Simulation summary

formula & symmetry & system & functional & remark & result \\
\hline
wurtzite GaN & P63mc & Fe on Ga's site next to a vacancy of N, net spin 4 μB at charge 0 and 3 μB at charge -1 & r²SCAN + one-dimensional multiphonon theory with HSE06 coupling & from an extrapolated curve; other routes probably dominate; such values missed their lab check badly, and real capture can be far faster & direct nonradiative multiphonon hole capture cross section at T = 300 K, initial charge state -1 2.3e-18 cm² \\
the reaction SiH2F* → SiHF* + H* on Si-terminated ZrSi2(021) (axes c < a < b) & - & - & optB88-vdW//rev-vdW-DF2 & not checked against measurements & ΔE$_{rxn}$ (species adsorbed separately) -0.20 eV \\
a-In-Ga-O (cation ratio In:Ga = 3:1) & - & In atom (neighbours O at 2.03, 2.04, 2.05 and 2.10 Å; nearest metal Ga at 3.14 Å; 2.17 Å from the defect) at an O vacancy (charge +2; the missing O was bonded to 3 In; nearest metals In at 2.2 Å, In at 2.3 Å, In at 2.4 Å, Ga at 3.6 Å and Ga at 3.8 Å) & r²SCAN & such values missed their lab check, which had only other elements; a learned potential made the glass; includes a lasting rearrangement of the glass & ¹¹⁵In NQCC (C_Q) 180 MHz; EFG tensor asymmetry 0.81 \\
hydroxylated (0001) slab of wurtzite ZnO (bridging OH: 5.6 nm⁻²) & - & surface Zn atom (bonded to 4 O; 1.2 Å below the adsorbate-free surface's top heavy atom; one of 3 alike) beside reacted SiHCl3 (split into Cl2HSi (on O) and Cl (on Zn)), 0.92 nm⁻² coverage & HSE06 ΔSCF on r²SCAN+rVV10 geometries & its lab check passed, but had no case like this; the slab has an unscreened polarization field; the slab's own field lowers the top's lines by roughly 0.2 eV against the substrate's; other products may be lower & ΔBE(Zn 2p3/2) vs. the substrate peak 0.60 eV \\
diamond-cubic Ge & Fd-3m & Li on Ge's site, charge -3, Li relaxed off the site, like an interstitial beside a vacancy & PBEsol (partly with r²SCAN force constants) + T-matrix & not checked against measurements; rough, as its electronic state depends on the k-points; the host's gap nearly or wholly closes in this functional; rough, as a distortion around the defect is nearly unstable; the force constants are rough; sensitive to a small gap between the defect's levels & lowest frequency of resonant phonon scattering, identified from phase shifts, sharp or broad 1.3 THz \\
a Si dangling bond (backed by three Si) near the interface of SiO2 on Si0.75Ge0.25(001) strained to Si & - & 0.8 Å into the Si0.75Ge0.25 from interface 2, total charge 0, reaction: Si• + HCl → Si-Cl + H & r²SCAN+rVV10 & one path at one site in one model; not checked against measurements & E(separated products) − E(separated reactants) 0.93 eV \\
the first transition state in the aqueous cleavage of the Si-C bond of Si(OH)3-C2H5 (a cluster model of a low-k film, as made or after a plasma) by acid hydrolysis with H3O⁺ & - & 3 further explicit waters, etchant at 1 mol/L, dissociative path; at this point: Si-C breaks and H transfer & B3LYP-D4/C-PCM & - & Si(central)–C(leaving) bond length 2.014 angstrom; magnitude of the imaginary vibrational frequency 686 cm⁻¹ \\
HfN & Fm$\bar{3}$m, No. 225 & $\mathrm{Pd_{i}}$ & RPBE on r²SCAN geometries & not checked against measurements; it pushes an atom of N off its site & Pd defect formation energy (reference: elemental bulk Pd) 8.17 eV \\
substitutionally Mo-doped Zn$_2$SnO$_4$ (P$_{4122}$) (6.25% of Zn sites, 1.5×10²¹ cm⁻³) & - & neutral dopants periodically arranged on sites with 6-fold oxygen coordination, undoped lattice constants from r2SCAN, SOC omitted & TASK on r²SCAN geometries & not checked against measurements & scattering potential of the dopant for conduction electrons (product of cell volume and r.m.s. matrix element, wave vector change 0.81 Å⁻¹, 1.69 eV from the band edge) 13 eV Å³ \\
a-Ga-Zn-O (cation ratio Ga:Zn = 1:2) & - & Zn atom (bonded to 4 O; 3.58 Å from the defect) at an O vacancy holding one H (charge -1; as H on metal; the missing O was bonded to 1 Ga and 2 Zn; nearest metals Zn at 1.3 Å, Zn at 2.0 Å, Ga at 2.7 Å, Ga at 3.2 Å and Ga at 3.4 Å) & r²SCAN & such values missed their lab check; a learned potential made the glass; metals trap two of the electrons, and in HSE06 such forms are almost never as stable as charge +1 & ⁶⁷Zn quadrupolar coupling constant C_Q -19.1 MHz; EFG tensor asymmetry 0.74 \\
AlSc & Pm$\bar{3}$m, No. 221 & $\mathrm{B_{i}}$, lowest-energy site, B coordinated by 2 Al and 4 Sc & r²SCAN & - & d$_{min}$(B-Al) 2.00 angstrom; d$_{min}$(B-Sc) 2.27 angstrom; separation of the boron atom from the closest ideal B-neighboring aluminum lattice site 1.69 angstrom \\
monoclinic O$_2$Zr & P2$_1$/c, No. 14 & $\mathrm{As_{Zr}}$, total spin moment of 0 μB in the +1 charge state and 1 μB in the 0 charge state & DD-r²SCAN & one charge is never the lowest (negative U); such values missed their lab check & photon energy of vertical emission on electron capture at charge +1, if radiative 0.60 eV; vertical photoionization energy for electron emission from charge state 0 4.97 eV \\
adsorbed CH$_2$NH$_2$ on Pt(111) & - & - & rev-vdW-DF2 & this method missed its lab check & formation energy relative to CH$_4$(g), NH$_3$(g) and H$_2$(g) 0.00 eV \\
[Co(CH$_2$N$_5$)(CH$_3$N$_5$)(OH)(H$_2$O)$_3$]+ in aqueous media & - & octahedral, singlet, ligand bound by 2 ring N, protonated at ring N; ligand, in any protonation state: 5-aminotetrazolate & B3LYP-D4/C-PCM with no outer waters & - & harmonic frequency of the highest-energy normal mode 3791 cm⁻¹ \\
a-Ga-Zn-O (cation ratio Ga:Zn = 1:5) & - & Zn atom (neighbours O at 1.82, 1.87 and 2.02 Å; nearest metal Ga at 2.86 Å; 2.08 Å from the defect) at an O vacancy with one H 2.4 Å away (charge 0; as H on metal; the missing O was bonded to 1 Ga and 3 Zn; the metals nearest to the vacant site are Ga at 1.7 Å, Zn at 2.1 Å, Zn at 2.1 Å, Zn at 2.5 Å and Ga at 3.2 Å) & r²SCAN & a learned potential made the glass; this form is never the stable one in HSE06 & atomic s spin population ρ$_s$ in the PAW sphere -0.002 electrons; p-orbital spin population in the atom's PAW sphere 0.009 electrons; d-orbital spin population in the atom's PAW sphere 0.014 electrons \\
HfZrO4 & Pc & La on Hf's site next to Ti on Hf's site, polar orthorhombic phase, Hf and Zr in alternate (001) planes, charge -1, atom: O with 1 Ti at 1.81 Å, 1 Zr at 2.22 Å and 1 La at 2.44 Å, 1.8 Å from the defect & r²SCAN ΔSCF & such values missed their lab check & ΔE$_B$(O 1s) relative to the same site in the perfect lattice -0.19 eV; O 1s binding energy minus its site-averaged value in the defect-free lattice -0.41 eV; initial-state term of ΔE$_B$(O 1s) (defective minus perfect crystal, same site) 0.17 eV; final-state contribution to the O 1s core-level shift relative to the same site in the perfect crystal -0.36 eV \\
clean rutile SnO$_2$ (110) surface & - & ordered monolayer of the carboxylic acid C8H8O2 (R-COOH → RCOO* + H*, R = benzyl, H* on a surface anion) & r²SCAN+rVV10 on rev-vdW-DF2 geometries & this kind of calculation missed its lab check; sensitive to the slab's thickness; at one density or more, not every molecule is bonded to the surface; at one density or more, protons moved, so the layer isn't quite the equation's product & most stable coverage by energy per molecule (among 2.33, 3.11 and 4.66) 2.33 molecules/nm² \\
alpha-quartz O$_2$Si & - & ($\mathrm{Ga_{Si}}$–$\mathrm{Zr_{Si}}$) defect complex, charge 0, spin 1/2, about C1 symmetry, nucleus: Si with 4 O at 1.60 to 1.62 Å, 3.46 Å from the atom with the most spin & HSE & HSE06, which gave the structure, may spread the hole too far & integrated spin magnetization in the atom's Voronoi volume 0.000 electrons; s contribution to the site's PAW-sphere spin magnetisation -0.001 electrons; p-orbital spin population in the atom's PAW sphere -0.001 electrons; d-orbital spin population in the atom's PAW sphere 0.002 electrons \\
amorphous ZrO2 between TiN(001) electrodes with 5.2 more O per nm² & - & O vacancy (2.0 Å into the amorphous ZrO2 from the electrode's outer plane; nearest its centre are O at 0.4 Å, Zr at 1.9 Å and Ti at 2.0 Å) in a stack & PBEsol on r²SCAN geometries & atoms' shifts narrowly missed their lab check; one small model of the interface; includes a wider rearrangement of the stack; atoms move off their sites; the defect has rebonded away from its first site & defect-induced initial-state ΔE$_B$(O 1s) for one atom at a distance of 2.8 Å from the defect center -0.02 eV; defect-induced initial-state ΔE$_B$(N 1s) for one atom at a distance of 2.8 Å from the defect center 0.05 eV; defect-induced initial-state ΔE$_B$(O 1s) for one atom at a distance of 2.9 Å from the defect center 0.38 eV; defect-induced initial-state ΔE$_B$(O 1s) for one atom at a distance of 3.1 Å from the defect center 0.23 eV; defect-induced initial-state ΔE$_B$(N 1s) for one atom at a distance of 3.2 Å from the defect center 0.09 eV; defect-induced initial-state ΔE$_B$(Ti 2p) for one atom at a distance of 3.2 Å from the defect center -0.06 eV \\
CdSe:Br (wurtzite, P6₃mc) with Br replacing 2.78% of the Se atoms (4.9×10²⁰ cm⁻³) & - & periodic dopant array, charge state q = 0, cell fixed to the undoped r2SCAN+rVV10 lattice, no SOC & TASK on r²SCAN geometries & the same calculation in HSE06 missed its lab check & rigid-band optical mass m*$_{opt}$ along c of the undoped crystal at matched electron density 0.311 m0; free-carrier optical mass for light polarized perpendicular to c (rigid-band host, equal electron concentration) 0.357 m0 \\
additional Cl atom in a-TiSi & - & in one cell, at the highest saddle of the easiest endless path, with nearby atoms Ti 2.27, Ti 2.32, Ti 2.34, Ti 2.51, Si 2.60 Å away, without zero-point energy & r²SCAN & not checked against measurements; for H in metallic glasses such barriers are mostly above the measured ones; a learned potential made the glass & permeation activation energy (per atom, referenced to gas-phase Cl$_2$) 2.48 eV \\
4H-CSi & - & $\mathrm{Nb_{Si}}$, 4H structure, k site of the Si sublattice, defect charge -1, 2 unpaired spins, 1E20 defects/cm3, scattering by free electrons and holes omitted, mean over crystal directions & PBEsol (partly with r²SCAN force constants) + T-matrix and Boltzmann transport & the same calculation in r2SCAN missed its lab check on dopants that give free carriers; the defect's scattering is probably a little low; leaves out scattering by the defect's spin or reorientation; rough, as its electronic state depends on the k-points; sensitive to a small gap between the defect's levels & lattice contribution to the thermal conductivity at 200 K 235 W m-1 K-1; lattice contribution to the thermal conductivity at 400 K 114 W m-1 K-1; lattice contribution to the thermal conductivity at 600 K 79.8 W m-1 K-1 \\
N$_2$OSi$_2$ & Cmc2$_1$, No. 36 & vanadium on the Si site, charge 0, spin 1/2, about C1 symmetry, nucleus: Si with 1 O at 1.62 Å and 3 N at 1.72 Å, 3.03 Å from the atom with the most spin, mean of 2 alike & PBEsol on HSE06 geometries & - & integrated spin magnetization in the atom's Voronoi volume 0.010 electrons \\
pristine aluminum (111) substrate & - & C atom (bonded to H, O and 2 C) of intact adsorbed AlMe2(OiPr), 0.91 nm⁻² coverage & RPBE ΔSCF on r²SCAN+rVV10 geometries & not checked against measurements & core-level C 1s binding-energy shift (relative to C bonded to H, O and 2 C in gaseous AlMe2(OiPr), after adding the adsorbate-free surface's work function) -1.16 eV \\
amorphous 2:1:3 indium-gallium-zinc oxide & - & O atom (of a hydroxyl; neighbours Zn at 2.00 Å (which has 4 O), In at 2.14 Å (5 O), In at 2.15 Å (5 O); H at 0.980 Å; 0.98 Å from the defect) at an O vacancy with two H 3.6 and 3.9 Å away (charge +2; as one H on metal and a hydroxyl; the missing O was bonded to 1 In and 3 Zn; the metals nearest to the vacant site are Zn at 1.7 Å, Zn at 2.2 Å, Zn at 2.2 Å, In at 2.5 Å and Zn at 3.0 Å) & LAK ΔSCF on r²SCAN geometries & a learned potential made the glass; without the cell's charged background, about 0.2 eV higher per unit of positive charge & O 1s core-level binding energy shift relative to the O average in the defect-free film 2.11 eV \\
β-Ga$_2$O$_3$ & - & $\mathrm{Ca_{Ga}}$, charge 0, spin 1/2, on the Ga site with 6 O at a mean 2.00 Å, about C1 symmetry, nucleus: O with 3 Ga at 1.86 to 1.95 Å, 2.77 Å from the atom with the most spin & HSE & - & ¹⁷O Fermi contact term -7.43 MHz; anisotropic ¹⁷O hyperfine coupling constant b (A∥ = a + 2b) -7.02 MHz; ¹⁷O C$_Q$ 6.70 MHz; asymmetry parameter of the electric-field-gradient (EFG) tensor 0.16; integrated spin magnetization in the atom's Voronoi volume 0.037 electrons; s contribution to the site's PAW-sphere spin magnetisation 0.001 electrons \\
the aqueous conversion of [Mg(C2H5O7P2)(H2O)4]⁻ (octahedral, singlet, ligand bound by 2 phosphoryl O, protonated at alcohol O and phosphoryl O) to [Mg(C2H5O7P2)(H2O)3]⁻ (square pyramidal, singlet, ligand bound by 2 phosphoryl O, protonated at alcohol O and phosphoryl O) & - & balanced by liquid water; ligand, in any protonation state: 1-hydroxyethane-1,1-diphosphonate & PBE0-D3(BJ)/SMD//B3LYP-D4 with no outer waters & not checked against measurements & standard Gibbs free energy change at 25 °C 14.8 kJ mol⁻¹ \\
single Bi adatom at a triangular-microfacet step edge (B step) on the (111) face of Ir & - & - & GGA-PBEsol & the same calculation in r2SCAN+rVV10 missed its lab check on barriers & E$_d$ on the upper terrace (hop mechanism) 0.245 eV; diffusion barrier for hopping along the lower step edge 0.630 eV; energy barrier for an adatom at the upper step edge to hop down to the lower terrace 0.612 eV; excess energy of the hop-down transition state over the terrace-hop transition state 0.186 eV \\
1T-HfS$_2$ & P$\bar{3}$m1, No. 164 & $\mathrm{Na_{Hf}}$, Δμ$_i$ = 0 for all elements, relative to the elemental phases & HSE & a hybrid suits this metal reservoir poorly; not checked against measurements & formation energy with the Fermi level at midgap 5.54 eV; stable charge state q at midgap E$_F$ -3 e; formation energy in the +1 charge state with the Fermi level at the valence band maximum 6.13 eV; formation energy in the -3 charge state with the Fermi level at the valence band maximum 8.34 eV \\
ZrO$_2$ in the monoclinic P21/c structure, La content 6.25% of cation sites, oxygen-vacancy content 1.56% compensating and 3.12% uncompensated, per oxygen site & - & stress-free, Zr$_{30}$La$_2$O$_{61}$ SQS supercell, one configuration & LDA & not checked against measurements & energy relative to the polar o-phase (Pca2_1) -9.2 meV per formula unit \\
NiSi$_2$ & Fm$\bar{3}$m, No. 225 & Rh diffusion via vacancies, substitutional on the Ni site, paired with V_Ni & PBEsol on r²SCAN geometries & the same calculation in r2SCAN missed its lab check; an upper bound & extrinsic diffusion activation energy (fixed vacancy concentration) 3.79 eV \\
La$_2$Si$_2$O$_7$ glass & - & reaction Si-O + HBr → Si-Br + H-O of one molecule with one Si-O bond, at one 1.61 Å bond picked for a low transition state, with the attacked Si bonded to 4 O, and the leaving O to 1 Si and 2 La at angles of 97° and 113° to the bond, before the molecule comes & r²SCAN+rVV10 & a learned potential made the glass & net Bader charge of the silicon atom under attack 3.21 e; leaving O Bader charge -1.54 e \\